Computed values

| Compound | Functional | Ru-C distance in the transition state (breaking bond) [Å] | Magnitude of the transition state's imaginary frequency (rigid slab) [cm-1] | Net Bader charge on the adsorbate in the transition state [e] | Zero-point correction to the forward barrier [eV] |
|---|---|---|---|---|---|
| Ru(CH$_{3}$C(CH)C(CH$_{2}$)CH$_{3}$)(CO)$_{3}$(ads) → Ru(CO)$_{3}$(ads) + CH$_{3}$C(CH)C(CH$_{2}$)CH$_{3}$(ads) on Ru(10-11) | rev-vdW-DF2 | 2.91 | 115 | -1.49 | -0.05 |